LiAlCl2Br2 (Cm) by PBEsol+D3(BJ) (remark: doubtful: it includes the strain energy of another functional's geometry) -> energy of formation -1.6 eV per atom
rhombohedral Y₆ScGaN₈ (R3̄m) by PET-OMAD-S (machine-learned potential) -> energy of formation -1.6 eV per atom
cubic SrH₂ (Fm3̄m) by r2SCAN meta-GGA -> energy of formation -0.6 eV per atom [experiment: SrH2 (orthorhombic, Pnma): formation enthalpy = -42.2 kcal/mol]
orthorhombic FeCo₅Pt₆ (Cmmm) by MACE-MPA-0 (machine-learned potential) -> energy of formation -0.1 eV per atom